Calculated properties

With PBE, we obtain for HfZr2CN2 (Imm2) a longest center-to-vertex distance in the Hf coordination polyhedron of 2.306 Å.